{"formula": "Hf6IrPt", "sg": "Pm-3", "xc": "r²SCAN-L", "remark": "doubtful: it includes the strain energy of another functional's geometry", "mixing energy relative to Hf3Pt and Hf3Ir in the Pm-3n structure [meV/atom]": 3.092}
{"formula": "Hf12IrPt3", "sg": "Fm-3", "xc": "r²SCAN-L", "remark": "doubtful: it includes the strain energy of another functional's geometry", "mixing energy relative to Hf3Pt and Hf3Ir in the Pm-3n structure [meV/atom]": 0.163}